Computed values

wurtzite AlN [P63mc], Ca on Al's site next to a vacancy of N, charge +1, spin 1/2, about Cs symmetry, nucleus: Al with 4 N at 1.87 to 1.93 Å, 2.97 Å from the atom with the most spin, mean of 2 alike by HSE (remark: the sign means little, as η is near 1) => ²⁷Al quadrupolar coupling constant 3.50 MHz, quadrupolar asymmetry parameter η_Q 0.96